{"compound": "disilicon dinitride oxide", "space_group": "Cmc21", "system": "(O_N–N_O) defect complex, q = +1, S = 1/2, approximately C1 symmetry", "method": "r2SCAN on HSE06 geometries", "sum of N atomic spin populations [electrons]": 0.99, "sum of O atomic spin populations [electrons]": 0.01, "sum of Si atomic spin populations [electrons]": 0.00}